Computed values

Task: estimate the r2SCAN meta-GGA result for Fe2Zn3Ge in P63/mmc, no. 194.
Answer: volume 14 Å³ per atom

Q: What does PET-OMAD-S (machine-learned potential) give for Pt4In3Ga in I4/mmm, no. 139?
A: The volume is 17 Å³ per atom.

Q: What does MACE-MPA-0+D3(BJ) (machine-learned potential) give for COSe in R3m, no. 160?
A: The volume is 25 Å³ per atom.

Q: What does PET-OMat-S (machine-learned potential) give for La3SnN2 in I4/mmm?
A: The volume is 25 Å³ per atom.

Task: estimate the PET-MAD-S 1.6 (machine-learned potential) result for cesium magnesium fluoride in Pm-3m, no. 221 (initial space group: Pm-3m).
Answer: volume 15 Å³ per atom

Q: What does r2SCAN meta-GGA give for In2GaS in Cmcm, no. 63 (biaxial ε∥ = -1%, (010) plane)?
A: The volume is 22 Å³ per atom.

Task: estimate the r2SCAN meta-GGA result for Sr2ReCdO6 in Fm-3m, no. 225.
Answer: volume 14 Å³ per atom

Q: What does optB88-vdW give for In2Ga2P3As in Pm (+0.75% biaxial strain in the (001) plane)?
A: The volume is 25 Å³ per atom.

Task: estimate the MACE-MPA-0 (machine-learned potential) result for LaPtPdIn in P63mc.
Answer: volume 23 Å³ per atom

Task: estimate the PET-OMat-S (machine-learned potential) result for Fe3Sn2 in R-3m, no. 166 (uniaxial strain ∥ [0001]: +1%).
Answer: volume 16 Å³ per atom

Q: What does MACE-MPA-0 (machine-learned potential) give for RuCo4Al5 in Cmmm, no. 65 (biaxial ε∥ = -2.4%, (001) plane)?
A: The volume is 12 Å³ per atom.

Q: What does HSE06 hybrid DFT give for PbHg3SeTe3 in Pmm2, no. 25?
A: The volume is 37 Å³ per atom.